First-principles data

formula; system; theory; TS distance between the N and Si atoms that become bonded [Å]; TS distance between the H and C atoms that become bonded [Å]; TS bond length of the N–H bond that is cleaved [Å]; lower bound on ν‡ (imaginary mode, absolute value) [cm⁻¹]
4H-SiC (11-20) surface with the remaining sites H-covered; "reaction NH3(g) → NH2* + H* (dissociative adsorption; NH2 goes to the Si atom and H to the C atom) at two bonded surface atoms (bare Si and bare C), surface cell area 1.07 nm²"; r2SCAN+rVV10; 1.85; 1.60; 1.26; 1384